DFT results

Calculations on orthorhombic BeCdS$_{2}$ (Pna2$_{1}$) with r2SCAN shifted to the HSE06 gap yield an E$_{onset}$ (direct absorption, α = 1/μm) of 3.66 eV, a computed energy difference ΔE (absorption onset minus band gap) of 0.07 eV, an E$_{onset}$ (direct absorption, α = 10/μm) of 4.51 eV, an α at 589 nm (direct transitions only) of 0.00 per μm and an ideal solar conversion efficiency of a 0.5 micron thick PV cell without phonon-assisted absorption of 0.7 %.

With r2SCAN shifted to the HSE06 gap+SOC, we obtain for KPb2Br5 (I4/mcm) an E$_{onset}$ (direct absorption, α = 1/μm) of 3.34 eV, a computed energy difference ΔE (absorption onset minus band gap) of 0.17 eV, an E$_{onset}$ (direct absorption, α = 10/μm) of 3.57 eV, an α at 589 nm (direct transitions only) of 0.00 per μm and an ideal solar conversion efficiency of a 0.5 micron thick PV cell without phonon-assisted absorption of 2.1 %.

With r2SCAN+U shifted to the HSE06 gap, we obtain for K3Zn2NiF9 (P-3m1) an E$_{onset}$ (direct absorption, α = 1/μm) of 6.61 eV, a computed energy difference ΔE (absorption onset minus band gap) of 0.34 eV, an E$_{onset}$ (direct absorption, α = 10/μm) of 7.27 eV, an α at 589 nm (direct transitions only) of 0.00 per μm and an ideal solar conversion efficiency of a 0.5 micron thick PV cell without phonon-assisted absorption of 0.0 %.

Calculations on tetragonal PbNa$_{2}$F$_{6}$ (P4$_{2}$/mnm) with r2SCAN shifted to the HSE06 gap yield an E$_{onset}$ (direct absorption, α = 1/μm) of 5.95 eV, a computed energy difference ΔE (absorption onset minus band gap) of 0.28 eV, an E$_{onset}$ (direct absorption, α = 10/μm) of 6.25 eV, an α at 589 nm (direct transitions only) of 0.00 per μm and an ideal solar conversion efficiency of a 0.5 micron thick PV cell without phonon-assisted absorption of 0.0 %.